Calculated properties

r²SCAN+rVV10 gives rock salt Al0.67Sc0.33N with Si on 12.5% of the cation sites and compensating vacancies on 4.17% of the cation sites (stress-free, one quasi-random Al24Sc16Si6N48 cell) an ECN of Al of 5.6, a mean bond length around Al of 2.047 Å, an ECN of Sc of 5.8, a mean bond length around Sc of 2.163 Å, an ECN of Si of 5.3 and a mean bond length around Si of 1.936 Å.